Calculated properties

r²SCAN predicts that Rb₂CuAuC₄ (P4/mmm) (2 + 2 superlattice) has a median of the energy distribution of optical transitions of 4.915 eV.
PET-OMAD-S (machine-learned potential) predicts that ordered GaP₀.₅Sb₀.₂₅As₀.₂₅ (Cm) (1 + 1 superlattice) has a compression modulus of 65 GPa.